First-principles data

## C at the symmetric Σ9 (114)[1-10] tilt GB in Rh (fcc), at interstitial sites, 0.82 atoms nm⁻² of solute
PBEsol + Landauer transport results
remark: the same calculation in r2SCAN missed its lab check on pure metals' clean boundaries; may not be converged
impurity-induced excess boundary resistance (resistance × area): 0.023 fΩ m²
specific resistance (resistance × area): 0.441 fΩ m²
average electron reflection coefficient: 51.0 %
Landauer conductance per unit area: 1.155 ×10¹⁵ S/m²

## Ir(111)-(2×2) with 0.25 ML of O in fcc sites, surface Ir atom (bonded to 9 Ir, and to Cl of the adsorbate; 1.2 Å below the adsorbate-free surface's top heavy atom; one of 3 alike) beside reacted WOCl4 (split into Cl3OW (on Ir and O) and Cl (on Ir)), θ = 0.98 nm⁻²
r²SCAN+rVV10 results
remark: other products may be lower
shortest Ir–Ir bond length: 2.69 Å
upper end of the Ir–Ir bond-length range: 2.76 Å
substrate–adsorbate bond distance d(Ir–Cl): 2.31 Å

## corundum (aluminum(III) oxide), N_i, charge state +3, free-carrier scattering neglected, defect concentration 1 × 10²⁰ cm⁻³, directionally averaged
HSE06 (partly with r²SCAN force constants) + T-matrix and Boltzmann transport results
remark: the same calculation in r2SCAN missed its lab check on dopants that give free carriers; the defect's scattering is probably a little low
LTC at 300 K with the defect modelled as massless and altering only the interatomic force constants: 27.0 W/(m·K)

## Au (gold) (Fm-3m), (111)[1-10] shear loading, all other σ_ij = 0
r2SCAN meta-GGA results
shortest interatomic distance d(Au–Au) at the highest stress for pairs that were neighbours before straining: 2.87 Å
maximum Au-Au distance at maximum stress among pairs that are neighbors at zero strain: 3.04 Å

## Mo(110) with O occupying threefold hollows at half-monolayer coverage, (2×1), band of the up-and-down vibration of H bonded to three Mo (mixed with the in-plane vibration of H bonded to three Mo; one mode per cell) at the reacting site after the step N2H4 → NHNH2* + H* (N2H4 dissociates at a bond to H), slab model with a cell area of 1.1 nm²
r²SCAN+rVV10 results
remark: such values missed their lab check in r2SCAN+rVV10; the product may have lower forms
harmonic vibrational frequency: 1485 cm^-1
harmonic wavenumber after deuteration (H → D): 1050 cm^-1

## intermediate of the gas-phase ligand exchange Hf(N(CH3)2)4 + BCl3 → Hf(N(CH3)2)3Cl + BCl2N(CH3)2, on the singlet surface, new bonds made with the old ones still present
PW6B95-D3(BJ)//ωB97X-D3(BJ) results
remark: not checked against measurements
H − H(separated reactants) at 298 K: -200.5 kJ mol⁻¹

## InP (indium monophosphide) (F-43m), primary P recoil, one simulation of a primary knock-on atom with 4 bonds to indium, 0 K cell of 144 atoms, launched with 9.09 eV roughly 3° off [111] and 68° from head-on toward a bonded neighbor, launch line passing 2.2 Å from the indium atom 4.4 Å ahead
r²SCAN molecular dynamics results
displacement of the primary knock-on atom from its lattice site at 437.81 fs: 2.86 Å

## O-site co-substituted SrZrO3 perovskite (1 N + 1 F, 8-f.u. cell), most favorable arrangement found, cell and ions relaxed, space group P1, referred to pseudo-cubic axes a ≤ b ≤ c
DFT (PBEsol) results
remark: not checked against measurements
unit-cell dimension a: 4.078 Å
unit cell parameter b: 4.087 Å
lattice constant c: 4.128 Å
volume per f.u.: 68.79 Å3
average M–X–M angle between connected octahedra: 154.7 °
maximum absolute deviation of the lattice angles α, β, γ from 90°: 0.6 °

## Al (aluminium) (Fm-3m), vacancy-assisted Bi migration, Al-site substitutional–vacancy pair, vacancy also on the Al site
PBEsol on r²SCAN geometries results
remark: not checked against measurements
E_m (3D): 0.67 eV
energy of the highest solute–vacancy exchange transition state above the lowest-energy solute–vacancy pair: 0.24 eV
solute–vacancy binding energy (positive = attractive): 0.45 eV

## β-Si3N4 (0001) facet functionalized with NH2 at 6.0/nm² and NH at 6.0/nm², C atom (in a molecule with no bond to the surface; bonded to 2 H and 2 C; one of 2 alike) of intact adsorbed BuOH, θ = 0.67 nm⁻²
r²SCAN ΔSCF on r²SCAN+rVV10 geometries results
remark: its lab check passed, but had no case like this
E_B(C 1s) (adsorbate-free surface E_vac = 0, calibrated to one experimental line): 289.22 eV

## an N dangling bond (backed by two Si) near the interface of Si3N4 on Si(001), 3.0 Å into the amorphous Si3N4 from interface 1, total charge 0, reaction: N-H + H′2 → N-H′ + HH′
HSE06 hybrid DFT results
remark: one path at one site in one model; not checked against measurements
initial state (IS) energy with the noninteracting neutral passivated defect and H2 gas molecule as the reference: 0.36 eV
energy of the transition state with respect to a lone neutral passivated site and a free H2 molecule: 2.41 eV

## 4H-carborundum (P63mc), Ge_Si–O_C complex, charge-state-specific ground-state geometry
HSE06 hybrid DFT results
remark: not checked against measurements
hydrostatic strain-induced shift in formation energy for charge state q = 0 at ΔV/V = -1.5%: 108 meV
hydrostatic strain-induced shift in formation energy for charge state q = 0 at ΔV/V = +1.5%: -110 meV
E_form(ε_biax = -2%) − E_form(ε_biax = 0), (001) plane, q = 0: 126 meV
E_form(ε_biax = +2%) − E_form(ε_biax = 0), (001) plane, q = 0: -233 meV
ΔE_form (-1% strain, uniaxial stress ∥ [100], q = 0, most stable orientation): -102 meV
ΔE_form (+1% strain, uniaxial stress ∥ [100], q = 0, most stable orientation): -117 meV